Computed values

We ran RPBE on a (415̄3) twin boundary in TaN with the WC structure (remark: not checked against measurements; a lower structure may exist; the cut leaves faces that lie above the crystal's plain ones) and found that its work of separation per unit area is 3.30 J/m².
We ran r2SCAN meta-GGA on the Σ7 (0001) twist grain boundary in hcp Hf (remark: not checked against measurements) and found that its work of separation per unit area is 3.36 J/m².